Simulation summary

ordered BaSi1.5Ge0.5(010) (Imm2), 9.4 Å film by PBE+D3 -> density of states within about 0.2 eV of the Fermi level 0.396 states/eV per atom
Ni1 Pt1(10-10) (R-3m), 4.7 Å film by GGA-PBE -> density of states within about 0.2 eV of the Fermi level 1.577 states/eV per atom, spin polarisation near the Fermi level -55.60 %, largest spin moment on one atom 0.934 μB
Ta1 W1, film, in (100) orientation,, about 11 Å thick, with Ru for the outermost W by r²SCAN -> density of states within about 0.2 eV of the Fermi level 0.815 states/eV per atom
Ni3Al4 (C2/m) by GGA-PBEsol -> density of states within about 0.2 eV of the Fermi level 0.506 states/eV per atom